{"formula": "tetragonal AlZn2AgO4", "sg": "I-42m", "xc": "DFT-PBEsol", "elastic constant C33 [GPa]": 144.6, "elastic constant C44 [GPa]": 30.34, "Poisson's ratio (Hill average)": 0.407, "longitudinal speed of sound in a polycrystal [km/s]": 5.589, "transverse speed of sound in a polycrystal [km/s]": 2.216, "elastic Debye temperature [K]": 325.7}
{"formula": "MnS2", "sg": "R-3m", "case": "+1.2% biaxial strain in the (0001) plane", "xc": "optB88-vdW", "net magnetic moment [μB per atom]": 1.00}
{"formula": "rhombohedral Pd (palladium)", "sg": "R-3m", "xc": "DFT-PBEsol", "density [g/cm³]": 12.11, "mean distance to the nearest neighbour [Å]": 2.730, "lattice constant a [Å]": 2.730, "lattice constant c [Å]": 20.35, "mean distance from the Pd site to its 12 nearest neighbours [Å]": 2.743, "experimental value": "Pd (Fm-3m): density = 12 g/cm³ (at STP)"}
{"formula": "In4Al2NSb5", "sg": "Pm", "xc": "HISS", "volume [Å³ per atom]": 28.6}
{"formula": "D019 yttrium trialuminide", "xc": "DFT-PBEsol", "volume [Å³ per atom]": 19.2}
{"formula": "monoclinic Mn5S4Se", "sg": "Cm", "xc": "DFT-PBEsol", "remark": "not the ground state", "density of states within about 0.2 eV of the Fermi level [states/eV per atom]": 0.626, "spin polarisation near the Fermi level [%]": -33.46, "largest spin moment on one atom [μB]": 4.142}
{"formula": "cubic GaCo4Lu", "sg": "F-43m", "xc": "DFT-r2SCAN", "remark": "without LO-TO splitting", "highest zone-center phonon frequency [cm⁻¹]": 317}
{"formula": "orthorhombic RuNi3Mn2Sc2", "sg": "Fmmm", "xc": "SevenNet-l3i5 (machine-learned potential)", "bulk modulus [GPa]": 138}
{"formula": "tetragonal AuRu2Y3", "sg": "P4/mmm", "xc": "WC", "volume [Å³ per atom]": 20.0}
{"formula": "orthorhombic NbTlO4", "sg": "Pnc2", "case": "keeping the InNbO4 lattice", "xc": "r2SCAN+D3(BJ)-ATM", "remark": "without LO-TO splitting", "highest zone-center phonon frequency [cm⁻¹]": 854}
{"formula": "YZrAs2", "sg": "R-3m", "xc": "PET-OMAD-S (machine-learned potential)", "elastic constant C44 [GPa]": 88.39, "Poisson's ratio (Hill average)": 0.279, "longitudinal speed of sound in a polycrystal [km/s]": 5.345, "transverse speed of sound in a polycrystal [km/s]": 2.958, "elastic Debye temperature [K]": 353.1}
{"formula": "monoclinic YSeO3F", "sg": "P21/m", "xc": "HISS", "computed smallest direct gap [eV]": 6.374}
{"formula": "orthorhombic AlInS2", "sg": "Pnma", "xc": "HSE12", "computed smallest direct gap [eV]": 1.822}
{"formula": "Ga5As4P", "sg": "Imm2", "xc": "DFT-r2SCAN", "lattice constant a [Å]": 3.977, "lattice constant b [Å]": 19.88, "lattice constant c [Å]": 5.620, "density [g/cm³]": 5.077, "mean distance to the nearest neighbour [Å]": 2.417, "mean distance from Ga to its 4 nearest neighbours [Å]": 2.435}
{"formula": "MgYAl", "sg": "P63/mmc", "xc": "OFR2", "density of states within about 0.2 eV of the Fermi level [states/eV per atom]": 0.730}
{"formula": "cubic AlNiP", "sg": "F-43m", "xc": "DFT-HSE06", "density of states within about 0.2 eV of the Fermi level [states/eV per atom]": 0.103}